DFT results

According to DFT-PBEsol, Hf substituting for Zr in ZrNb3Fe8 (R3m) (1 in 4) has a density of states within about 0.4 eV of the Fermi energy of 1.295 states/eV per atom, a spin polarization ratio near the Fermi energy of -9.63 %, a net magnetic moment of the simulation cell (spin only) of 30.57 Bohr magnetons and a largest local magnetic moment (spin contribution) of 1.272 Bohr magnetons. At the DFT-PBEsol level, Co₄Ir₂Fe (Amm2, no. 38) shows a magnetization M of 1.22 μB/atom. According to DFT-r2SCAN, the point defect Re_Mo in AlMoV₂ (P4₂/mmc, no. 131) (site fraction 1/8) has an energy of substitution of -0.66 eV. According to DFT-r2SCAN, F substituting for O (5-fold site) in Ba3NiGe2O8 (P-3m1) (1 in 16) has a calculated largest spacing between adjacent energy levels near the Fermi level of 0.972 eV and a calculated HOMO-LUMO energy gap ΔEHL of 0.000 eV. According to DFT-PBEsol, Mo₃WNbTa (P2₁/m, no. 11) has a bulk modulus B0 of 258 GPa. According to rev-vdW-DF2, HfPt2Se4Te2 (P1) has a V/N of 24.2 Å^3/atom. At the TM level, the neutral point defect B_Ga (site 1 of 2) in GaBP₂ (P3m1, no. 156) (cell size N_atoms = 32) shows a calculated largest spacing between adjacent energy levels near the Fermi level of 0.396 eV and a calculated HOMO-LUMO energy gap ΔEHL of 0.396 eV. At the DFT-HSE06 level, the point defect Cd_In in In₂Pd₃La (P6₃/mmc, no. 194) (25% Cd substitution) shows a density of states within about 0.4 eV of the Fermi energy of 0.420 states/eV per atom. At the DFT-r2SCAN level, Ag₄Pd₅ (I4/mmm, no. 139) shows a V/N of 15.9 Å^3/atom. At the HSEsol level, Ti4SnN2O (Amm2) shows a V/N of 11.6 Å^3/atom. At the vdW-DF-cx level, the point defect Ru_In in wolframite-type VInO₄ (site fraction 1/8) shows a net magnetic moment of the simulation cell (spin only) of 1 Bohr magnetons and a largest local magnetic moment (spin contribution) of 0.700 Bohr magnetons. At the DFT-r2SCAN level, the (110) surface of HfZr4N (P-1) (11.1 Å film) shows a surface energy γ of 1.90 J/m2. At the BEEF-vdW level, NiCoY₆Te₂ (Pm, no. 6) (remark: doubtful: it includes the strain energy of another functional's geometry) shows a formation enthalpy of -0.66 eV atom⁻¹. According to DFT (LDA), the neutral point defect V_B in MgB₂GeO₆ (R3̄, no. 148) (cell size N_atoms = 40) has a net magnetic moment of the simulation cell (spin only) of 3 Bohr magnetons and a largest local magnetic moment (spin contribution) of 0.674 Bohr magnetons. According to DFT (LDA), N substituting for O (next to 2 Sc and 2 Y) in YSc2O4 (Cmcm) (1 in 24) (remark: doubtful: it includes the strain energy of another functional's geometry) has an energy of substitution of 2.39 eV. At the DFT-PBEsol level, a neutral Al vacancy (next to 4 P) in Ga2Al2P3As (P3m1) (32-atom cell) (remark: doubtful) shows a net magnetic moment of the simulation cell (spin only) of 0.923 Bohr magnetons. At the DFT-PBEsol level, the point defect Ba_Ca in Pd₂CaP₂ (P2/m, no. 10) (site fraction 1/6) shows a density of states within about 0.4 eV of the Fermi energy of 0.363 states/eV per atom. According to DFT-HSE06, a (100) surface slab of HfNiAs₂ (roughly 10 angstroms thick, using the ordered phase's crystallographic axes, outermost arsenic atoms replaced by antimony) has a calculated band-gap energy of 0.00 eV. At the optB88-vdW level, the neutral point defect V_Ge (9-fold site) in Ni₄TiHf₂Ge₄ (Immm, no. 71) (cell size N_atoms = 33) shows a density of states within about 0.4 eV of the Fermi energy of 0.469 states/eV per atom. At the DFT-r2SCAN level, the neutral point defect Hᵢ in PdSrF₆ (R3̄, no. 148) (cell size N_atoms = 32) shows a greatest distance moved by any host atom of 0.647 Å. According to HSE06+D3, MoSSe (R3m, no. 160) has a me* of 0.58 mₑ. According to N12, the point defect Cl_S (site 1 of 2) in Zn₄S₂SeTe (Pm, no. 6) (-2.4% in-plane biaxial strain, (001)-oriented (hexagonal parent {10-10}), doping level 1 in 8) has a calculated largest spacing between adjacent energy levels near the Fermi level of 0.682 eV and a calculated HOMO-LUMO energy gap ΔEHL of 0.000 eV. According to DFT-HSE06, the (110) surface of InCaAs (P4/nmm, no. 129) (11.7 Å thick) has a work function Φ of 4.30 eV. According to PET-OMat-S (machine-learned potential), Y₃PSe₂ (P3̄m1, no. 164) has a min. optical phonon freq. at Γ (imag. as negative) of 93.76 1/cm. At the DFT-HSE06 level, the (101̄0) surface of Au₃Rh₂Y₃ (P6̄2m, no. 189) (12.3 Å thick) shows a work function Φ of 3.38 eV. According to r2SCAN+D3(BJ), the point defect Bi_Mg (site 1 of 3) in Zn₂CdMg₃S₆ (Cm, no. 8) (site fraction 1/9) has a net magnetic moment of the simulation cell (spin only) of 1 Bohr magnetons and a largest local magnetic moment (spin contribution) of 0.299 Bohr magnetons. According to DFT-PBEsol, GaCo₂Nb₂Sb (I4̄2d, no. 122) has a Debye temperature (elastic) of 433.0 K. At the DFT-HSE06 level, the (112̄0) surface of TlMgO₆I (P312, no. 149) (7.8 Å thick) shows an ionization energy of 8.43 eV. According to SevenNet-0 (machine-learned potential), the (001) surface of RbO4I (I41/a) (12.9 Å film) has a surface energy γ of 0.11 J/m2. At the PBEsol+D3 level, Sb2S2Te (R-3m) (remark: doubtful: it relaxed to a cell whose proportions differ from the given one's by over 8%) shows a calculated band-gap energy of 0.32 eV. According to r2SCAN+rVV10, NbSe2IBr (P-1) has a formation enthalpy of -0.93 eV atom⁻¹. At the DFT-r2SCAN level, Na2MnSnSe4 (I-4) shows a cell length a of 6.772 Å and a c of 10.18 Å.